Calculated properties

[PBE] zinc-blende aluminium phosphide: volume = 21 Å³/atom